DFT results

Within r2SCAN, In₂Mg₃Sr [C2/m, monoclinic] is found to have a mean Bader charge (Sr) of 1.38 e, a mean Bader charge (Mg) of 1.23 e and a mean Bader charge (In) of -2.53 e.
Within r2SCAN, La₂Pd₅Zn₃ [Ibam, orthorhombic] is found to have a mean Bader charge (La) of 1.58 e, a mean Bader charge (Pd) of -0.73 e and a mean Bader charge (Zn) of 0.16 e.
Within r2SCAN, Ti₄WZn₃ [P4/mmm, tetragonal] is found to have a mean Bader charge (Ti) of 1.14 e, a mean Bader charge (W) of -1.40 e and a mean Bader charge (Zn) of -1.05 e.
Within r²SCAN+rVV10, Ac2Ni2I [P-6m2] is found to have a mean Bader charge (Ac) of 1.43 e, a mean Bader charge (Ni) of -1.00 e and a mean Bader charge (I) of -0.87 e.
MnRh₁₄Zn [Amm2, orthorhombic] was studied in r2SCAN, where its mean Bader charge (Mn) equals 0.87 e, its mean Bader charge (Rh) equals -0.09 e and its mean Bader charge (Zn) equals 0.45 e.
In₆Si₄Y₁₁ [I4/mmm, tetragonal] was studied in r2SCAN, where its mean Bader charge (Y) equals 1.55 e, its mean Bader charge (In) equals -1.36 e and its mean Bader charge (Si) equals -2.23 e.
LaNi3Cu2 [P6/mmm] was studied in r2SCAN, where its mean Bader charge (La) equals 1.49 e, its mean Bader charge (Ni) equals -0.34 e and its mean Bader charge (Cu) equals -0.24 e.
Within r²SCAN+U, Bi2NiMnO6 [R3] is found to have a mean Bader charge (Bi) of 1.97 e, a mean Bader charge (Ni) of 1.36 e, a mean Bader charge (Mn) of 1.98 e and a mean Bader charge (O) of -1.21 e.
AlBa₃Pd₃ [Cmcm, orthorhombic] was studied in r2SCAN, where its mean Bader charge (Ba) equals 1.11 e, its mean Bader charge (Pd) equals -1.39 e and its mean Bader charge (Al) equals 0.83 e.
AgAu₃Zn₆ [P2₁/m, monoclinic] was studied in r2SCAN, where its mean Bader charge (Ag) equals -0.19 e, its mean Bader charge (Au) equals -0.72 e and its mean Bader charge (Zn) equals 0.39 e.
MgPd₃ [P6₃/mmc, hexagonal] was studied in r2SCAN, where its mean Bader charge (Mg) equals 1.61 e and its mean Bader charge (Pd) equals -0.54 e.
Ge₂NiRhY [I-4m2, tetragonal] was studied in r2SCAN, where its mean Bader charge (Y) equals 1.75 e, its mean Bader charge (Ni) equals -0.20 e, its mean Bader charge (Rh) equals -0.80 e and its mean Bader charge (Ge) equals -0.38 e.